Sr6Ag5Sn (Cmmm, no. 65) by r2SCAN -> perceptual lightness L* 76, CIELAB a* 0.00, CIELAB b* (+ yellow, − blue) 6, metric chroma C*_ab 6
Na3Pm2AcS6 (C2/m) by HSE06 (remark: 4f levels left out) -> calculated band gap 3.2 eV